Simulation summary

| Formula | Symmetry | System | Method | Remark | Formation energy [eV/atom] |
|---|---|---|---|---|---|
| MoSeTe | P-3m1, No. 164 | 2D form, 1 layer | rev-vdW-DF2 | - | -0.34 |
| ordered PdGe$_{0.25}$Si$_{0.75}$ | Pm, No. 6 | - | WC | doubtful: it includes the strain energy of another functional's geometry | -0.56 |
| Ga$_{4}$Al$_{2}$P$_{3}$SbAs$_{2}$ | Cm, No. 8 | - | MACE-MPA-0 (machine-learned potential) | - | -0.39 |
| vulcanite (copper monotelluride) | Pmmn, No. 59 | 2D form, 1 layer | PBE+D3 | - | 0.10 |